Computed values

Crystal; Space group; Case; Theory; Result
Y2ZrO5; Pnma; uniaxial strain ε = +2% along [001]; PBEsol; "longest distance from O to its first shell of neighbours 2.389 Å; mean transverse strain -0.513 %"
TiNb2TaO8; Pm; +3.6% equibiaxial strain in (010); PBE; "longest distance from O to its first shell of neighbours 2.489 Å; strain normal to the (010) plane -2.027 %"
GeSi2O6; C222; uniaxial strain ε = +3% along [001]; PBEsol; "longest distance from O to its first shell of neighbours 1.734 Å; mean transverse strain -1.297 %"
SnGeSi2O8; Imm2; +2% biaxial strain in the (010) plane; PBEsol; "longest distance from O to its first shell of neighbours 2.043 Å; strain normal to the (010) plane -0.630 %"
I2O5; P21/c; -3% biaxial strain in the (010) plane; r2SCAN; "longest distance from O to its first shell of neighbours 1.985 Å; strain normal to the (010) plane 2.290 %"
orthorhombic perovskite LaInO3; -; uniaxial strain ε = +1.5% along [010]; PBE; "longest distance from O to its first shell of neighbours 2.494 Å; mean transverse strain -0.452 %"
Ti2TaNbO8; Pm; +0.8% biaxial strain in the (100) plane; PBEsol; "longest distance from O to its first shell of neighbours 2.099 Å; strain normal to the (100) plane -1.056 %"
M'-YTaO4; -; uniaxial strain ε = -2% along [010]; PBE; "longest distance from O to its first shell of neighbours 1.999 Å; mean transverse strain 0.438 %"